Simulation summary

Q: What does r2SCAN give for a C dangling-bond center (C occupying an outermost-layer Si site, three back bonds to C) near the interface in model 4 of SiO2 on the (0001) and (000-1) faces of 4H-SiC (0.9 Å into the 4H-SiC from interface 1, the Si face, (0001), of 4H-SiC against SiO2, total charge 0, reaction: C-Cl + H2O → C-OH + HCl) (remark: one path at one site in one model; an end point may not be fully relaxed; the path dips below its start; only H's modes are counted, with one too many at the saddle; not checked against measurements)?
A: The ΔZPE of the forward barrier for H is -0.025 eV, the ZPE correction to the forward barrier (D) is -0.017 eV, the ΔZPE‡_rev (H) is 0.081 eV, the ΔE_ZPE,rev (D) is 0.057 eV, the ZPE correction to the reaction energy (H) is -0.105 eV and the ZPE correction to the reaction energy (D) is -0.074 eV.

Q: What does r2SCAN give for a Si dangling bond (backed by three Si, a centre of the Pb family) near the interface of SiO2 on a Si(001) substrate (0.9 Å into the Si from interface 1, total charge 0, reaction: Si-H + HF → Si-F + H2) (remark: one path at one site in one model; only H's modes are counted; not checked against measurements)?
A: The ΔZPE of the forward barrier for H is -0.125 eV, the ZPE correction to the forward barrier (D) is -0.089 eV, the ΔZPE‡_rev (H) is 0.013 eV, the ΔE_ZPE,rev (D) is 0.010 eV, the ZPE correction to the reaction energy (H) is -0.139 eV and the ZPE correction to the reaction energy (D) is -0.098 eV.